DFT results

| Crystal | Space group | Functional | Volume [Å³ per atom] |
|---|---|---|---|
| Mo4S3SeTe4 | P3m1 | rVV10 | 22.6 |